detailed balance with unit sticking on r2SCAN+rVV10//rev-vdW-DF2 run on CH3/Mo(111) (remark: the same calculation in rev-vdW-DF2 missed its lab check on binding energies) finished: log10 of the rate constant for desorption in s⁻¹ at 200 °C = -8.7, log10 of the rate constant for desorption in s⁻¹ at 300 °C = -4.4, log10 of the rate constant for desorption in s⁻¹ at 400 °C = -1.3